Computed values

With DFT-PBEsol, we obtain for Ti3Al3C (Fd-3m) a phonon-limited resistivity along the most conductive direction at room temperature of 122.08 μΩ-cm, a ρ_max/ρ_min over crystal directions of 1.00, a phonon-limited electrical resistivity at 77 K from the Ziman formula of 12.49 μΩ-cm, a temperature coefficient of resistivity (TCR) due to electron-phonon scattering at room temperature of 0.402 % per K, a τ_Drude(300 K) of 8.9 fs and a PBEsol plasma energy of 2.12 eV.
With r²SCAN+rVV10, we obtain for P3SZr2 (P4mm) a mass density of 5.05 g/cm³, a formation energy ΔEcp relative to the most competing phases of 32 meV/atom, a cohesive energy per atom of 5.56 eV/atom and a density of states at the Fermi energy of 0.18 per eV per atom.
With DD-RSH-CAM with spin-orbit coupling, we obtain for AlCdSbTe (R3m) a calculated band gap of 1.72 eV.
With DFT (r2SCAN), we obtain for BiIn2Pu (P4/mmm) an atomic volume of 26.9 Å³/atom.
Experimentally, ZnSiAs2 (I-42d) has a thermal conductivity of 0.14 W/(cm K) (300 K). With DFT-PBEsol, we obtain for chalcopyrite ZnSiAs2 (I-42d) (temperature: 300) a largest principal value of the PBEsol BTE lattice thermal conductivity tensor at room temperature of 20.16 W/m·K, an orientation-averaged κph at room temperature with all elements monoisotopic, from PBEsol Boltzmann transport of 19.92 W/m·K, a proportion of heat-carrying phonon scattering caused by 4-phonon interactions at room temperature (Peierls-Boltzmann equation, DFT-PBEsol) of 12.1 %, a phonon mean free path at 50% cumulative lattice thermal conductivity at room temperature (BTE, PBEsol) of 280.2 nm, a phonon thermal conductivity in the a direction at room temperature from the BTE with PBEsol force constants of 20.16 W/m·K and a PBEsol phonon thermal conductivity in the b direction at room temperature from Boltzmann transport theory of 20.16 W/m·K.
Experiment gives BaN6 (P21/m) a density of 3.22 g/cm³. With DFT (r2SCAN), we obtain for BaN6 (P21/m) a mass density of 3.23 g/cm³, a formation energy ΔEcp relative to the most competing phases of 65 meV/atom and a cohesive energy per atom of 4.63 eV/atom.
Calculations on GeHfO5Sr (C2/c) with PBE0 yield an optical permittivity ε_opt of 3.32, a lowest zone-center optical phonon frequency of 56 cm-1 and a frequency of the highest optical mode at the Γ point (LO–TO splitting included) of 875 cm-1.
Calculations on GaLa3O6 (Cmc21) with phonons at Γ and the response to a field (r²SCAN) yield a static permittivity entered in the AMSET transport calculation of 17.3 and an effective polar optical phonon energy of 59 meV.
Calculations on CuPt2Ti (I4/mmm) with DFT (r2SCAN) yield a magnetic moment of 0.00 μB/atom.
With r²SCAN+rVV10, we obtain for Mg2S3Zn (Cc) a phononic thermal conductivity κph parallel to the crystallographic a axis at room temperature from the BTE at the r2SCAN level of 13.20 W/m·K, a phonon thermal conductivity along b at room temperature from r²SCAN Boltzmann transport calculations of 11.33 W/m·K, a c-axis lattice thermal conductivity at room temperature from the Boltzmann transport equation with r2SCAN of 13.87 W/m·K, a phonon mean free path at 50% cumulative lattice thermal conductivity at room temperature (BTE, r2SCAN) of 112.4 nm, a κL (avg., isotopically pure, 300 K, r2SCAN-BTE) of 13.16 W/m·K and a Γ_4ph/Γ_total of heat-carrying phonons at room temperature (r2SCAN, BTE) of 8.3 %.
With Boltzmann equation in r²SCAN+U, we obtain for Co3FeLi4O16P4 (Pm) (remark: without scattering by spins) a κL,max/κL,min at room temperature from the r²SCAN+U phonon BTE of 1.45, a lowest directional κL at room temperature (r²SCAN+U) of 2.38 W/m·K and a κl,avg (300 K, phonon BTE, r2SCAN+U) of 2.95 W/m·K.
Calculations on Ti4PbC3 (P63/mmc) with DFT (r2SCAN) yield an atomic volume of 12.8 Å³/atom.
With Boltzmann equation in r²SCAN, with Pt's mass set to 118.7, we obtain for pyrochlore Nd2O7Pt2 (temperature: 300, mass of: Pt, mass: 118.7) an average lattice thermal conductivity at room temperature (BTE, r2SCAN) with the atomic mass of one element changed of 13.68 W/m·K, a largest eigenvalue of κ_lat (r2SCAN, phonon BTE, T = 300 K, one element's mass altered) of 13.68 W/m·K, a minimum over directions of the lattice thermal conductivity κl at room temperature from r2SCAN Boltzmann transport with mass substitution on one element of 13.68 W/m·K, a ratio of κph along the most conductive direction to that along the least conductive at room temperature with one element assigned a different mass (Boltzmann transport, r²SCAN meta-GGA) of 1.00, a r2SCAN BTE isotope-pure κph at room temperature, averaged over directions, with one element assigned a different mass of 13.86 W/m·K and a mean phonon Γ/ω at room temperature (r2SCAN BTE, atomic mass of one species altered) of 1.40 %.
Calculations on a BaIn4Se7(001) slab (Pc) with r²SCAN+rVV10 (remark: may be polar) yield a surface energy of 0.45 J/m2.
With hybrid DFT (HSE06), we obtain for CsNaHfTe3 (C2/c) a calculated Eg (direct) of 1.78 eV.
When Ni3As2 (tetragonal) is measured, the density is 7.86 g/cm³ (273 K). Calculations on Ni3As2 (Ibam) with DFT (r2SCAN) yield a mass density of 8.20 g/cm³, a formation energy ΔEcp relative to the most competing phases of 30 meV/atom, a cohesive energy per atom of 4.20 eV/atom and a density of states at the Fermi energy of 0.45 per eV per atom.